First-principles data

1. Lu2Ta2O7Cl2 (C2/m, monoclinic): DFT (r2SCAN) hole effective mass mh* at 6° from [001] 2.1 mₑ, mh* along b 2.5 mₑ, effective hole mass along a direction tilted 6° from the normal to the b–c plane 17 mₑ